Computed values

According to r²SCAN, NaBiTi2O6 (P21) has an atomic volume of 11.8 A^3/atom.
At the r2SCAN+rVV10 level, cesium scandium tin oxide (CsScSn<sub>2</sub>O<sub>6</sub>) (No. 10) shows a shear modulus of 33.5 GPa and an elastic modulus (E) of 85.9 GPa.
According to PBEsol, Reuss's bound at 300 K, Na<sub>3</sub>YB<sub>2</sub>O<sub>6</sub> (No. 19) has a Reuss-averaged bulk modulus at 300 K (PBEsol) of 60.3 GPa.
According to PBEsol with the coupling to phonons, the Li-La-Pb compound LiLa<sub>2</sub>Pb (No. 225) has an electronic heat capacity coefficient γ<sub>el</sub> of 12.73 mJ/(mol K²).
At the PET-OMAD, Reuss's bound at 300 K (on a structure that the potential relaxed and DFT didn't) level, NbOs3 (P63/mmc) shows a Reuss bulk modulus at 300 K from a machine-learning interatomic potential of 307 GPa.
At the HSE06 level, calcium titanium nitride (CaTiN<sub>2</sub>) (No. 129) shows a theoretical minimum direct band gap of 1.94 eV.
At the r2SCAN+rVV10 level, InSnCl3 (Cmc21) shows a calculated density of 3.89 g/cm^3, a signed distance to the hull of all other phases (positive above) of 63 meV/atom and a cohesion energy of 3.12 eV per atom.
According to HSE06, LiInGeTe4 (I-4) has a theoretical E<sub>g</sub> of 1.48 eV.
According to r2SCAN, for the best-conducting or the mean polarisation, the Li-Mg-Zn compound LiMg<sub>2</sub>Zn<sub>3</sub> (No. 194) has a lowest plasmon energy for the most conductive or the average polarisation of 12.13 eV.
At the r2SCAN+D4 level, NbTe<sub>4</sub>I (No. 12) shows an electron band mass of 0.81 m0.
At the r2SCANh level, AlLiSi<sub>2</sub>S<sub>6</sub> (No. 21) shows a ΔE<sub>f</sub> of -1.03 eV per atom.
At the r2SCAN+D4 level, AgI-IV shows a minimum splitting between the top two valence bands near the VBM of 0.00 eV, a m<sub>h</sub>* along the lightest direction of 0.72 m0, a highest hole effective mass in any crystal direction of 0.93 m0, a separation ΔE between the top valence band and the next lower band at the hole band edge of 0.00 eV, a mean in-plane effective mass of holes m<sub>h</sub>* of 0.72 m0 and a magnitude of the exchange splitting of the conduction band edge of 0.00 eV.
At the optB86b-vdW level, Cu<sub>2</sub>Ba<sub>3</sub>S<sub>2</sub>F<sub>4</sub> (No. 139) shows a ΔE<sub>f</sub> of -2.68 eV per atom.
According to r²SCAN, Cd4TlP3 (P4/mmm) has a calculated density of 6.34 g/cm^3, a signed distance to the hull of all other phases (positive above) of 94 meV/atom and a cohesion energy of 2.11 eV per atom.
According to r2SCAN+rVV10, Zr<sub>2</sub>MgI<sub>4</sub>Cl<sub>2</sub> (No. 164) (temperature: 300) has a maximum over directions of the lattice thermal conductivity (LTC) at 300 K using r²SCAN with a dispersion correction of 10.5 W m-1 K-1, a r2SCAN BTE phonon thermal conductivity κ<sub>ph</sub> in the direction of poorest heat conduction at 300 K of 0.47 W m-1 K-1, a lattice thermal conductivity anisotropy κ<sub>max</sub>/κ<sub>min</sub> at 300 K (dispersion-corrected r2SCAN) of 22.2, a mean κ<sub>lat</sub> at 300 K with no phonon–isotope scattering (r2SCAN phonon BTE) of 7.21 W m-1 K-1, a mode-averaged phonon linewidth normalized by frequency at 300 K in r2SCAN with van der Waals corrections of 1.6 % and a fraction of the phonon thermal conductivity carried by interband tunneling at 300 K (r2SCAN BTE) of 1 %.
At the r2SCAN, harmonic level, Sr<sub>3</sub>NaSbO<sub>6</sub> (No. 167) (element: Sb) shows an RMS displacement of Sb along one axis at 298 K (r2SCAN) of 0.057 angstrom.
According to r²SCAN, the Ca-Pt-Al compound CaPt<sub>2</sub>Al<sub>2</sub> (No. 139) has an average 700–1350 nm optical absorption per particle volume for a small spherical nanoparticle in water of 3.7 μm² per μm³ and an average 400–700 nm optical absorption per particle volume for a small spherical nanoparticle in water of 31.2 μm² per μm³.
At the r2SCAN+rVV10 level, La<sub>2</sub>SiICl (No. 12) shows a ΔE<sub>f</sub> of -1.62 eV per atom.
At the r²SCAN level, ReMnB4 (P-6m2) shows an atomic volume of 8.5 A^3/atom.
At the r²SCAN level, Li3SrMg4Pt2 (R-3m) shows a maximum zone-center phonon frequency without the nonanalytic correction of 390 cm^-1, a wavenumber of the softest optical phonon of 52 cm^-1 and an in-phase vibration frequency of Sr and its periodic replicas of 85 cm^-1.
At the r²SCAN level, Au2O3 (Fdd2) shows an ε<sub>elec</sub> from r2SCAN of 7.95.
According to r²SCAN, the Ni-Pd-Be compound NiPd<sub>2</sub>Be<sub>3</sub> (No. 123) has a ΔE<sub>f</sub> of -0.52 eV per atom.
At the r²SCAN level, Ti<sub>3</sub>Bi<sub>2</sub>Sb<sub>2</sub>O<sub>12</sub> (No. 146) shows a calculated density of 6.65 g/cm^3, a signed distance to the hull of all other phases (positive above) of 65 meV/atom and a cohesion energy of 5.28 eV per atom.
At the PBEsol with independent particles and HSE06's gap level, yttrium scandium sulfide (YScS<sub>3</sub>) (No. 63) (gap: HSE06, wavelength: 589, thickness: 500) shows a difference in optical absorption threshold between polarizations of 0.05 eV, an absorption coefficient at 589 nm of 0.16 per μm, a theoretical maximum solar cell efficiency for a film 500 nm thick of 7.8 % and an ion-clamped dielectric constant within the independent-particle approximation (IPA) of 8.11.